DFT results

compound  space group  functional  remark  ΔE_f [eV/atom]
In3GaNP2As  Pm, monoclinic  optB88-vdW  doubtful: it includes the strain energy of another functional's geometry  -0.14
YCu4Al2  I4/mmm, tetragonal  TM  doubtful: it includes the strain energy of another functional's geometry  -0.32
CsRb2TlCl6  R3, rhombohedral  r²SCAN  -  -1.73
CuPtAgAl  F-43m, cubic  SCAN  doubtful: it includes the strain energy of another functional's geometry  -0.39